Within r2SCAN+U, LaCr3O6 (Pnma) is found to have a shear modulus of 93 GPa and a Young's modulus of elasticity of 240 GPa.
Within r2SCAN+U, Cu3TiTa3O11 (C2) is found to have a V/N of 12 Å³/atom.
Within r2SCAN, HfTa3Nb4 (Im-3m) is found to have a ρ_calc of 12.28 g/cc, an E_compound − E_competing phases of 57 meV/atom, a cohesive energy (E_coh) of 6.94 eV per atom and a density of states at the Fermi level of 1.45 per eV per atom.
Within Boltzmann equation in PET-MAD, on a structure that the potential relaxed and DFT didn't, Rb2KInBi2 (Ibam) (temperature: 300) is found to have a ratio of coherences' conductivity κ_C to total lattice thermal conductivity at 300 K (Boltzmann equation, machine-learned force field) of 12.00 %, a relative contribution of four-phonon processes to the scattering of heat-carrying modes at 300 K, from the Boltzmann transport equation with a machine-learned potential of 13.0 %, a phonon mean free path at 50% cumulative lattice thermal conductivity at 300 K (BTE, machine-learning potential) of 14.4 nm, a lattice thermal conductivity κ_a at 300 K (Boltzmann transport, ML potential) of 0.47 W m⁻¹ K⁻¹, a MLIP-based phonon thermal conductivity in the b direction at 300 K from Boltzmann transport theory of 0.36 W m⁻¹ K⁻¹ and a MLIP-based BTE lattice thermal conductivity along c at 300 K of 0.75 W m⁻¹ K⁻¹.
NbCu7 (Fm-3m) was studied in r2SCAN, where its maximum magnetic moment on an individual atom equals 0.94 μ_B, its saturation magnetisation μ_0M_s equals 0.22 T, its magnitude of the spin polarisation P at the Fermi energy equals 39 % and its FM stabilisation energy against the most favourable competing order equals 79 meV per magnetic atom.
Within r2SCAN, BaPd4Sb4 (I4/m) is found to have a V/N of 23 Å³/atom.
PbPt2S3 (P4_12_12) was studied in r2SCAN, where its ρ_calc equals 8.20 g/cc, its E_compound − E_competing phases equals 46 meV/atom and its cohesive energy (E_coh) equals 4.38 eV per atom.
The (001) surface of BaPd5Sb4 (C2/m) was studied in r2SCAN, where its WF equals 3.2 eV.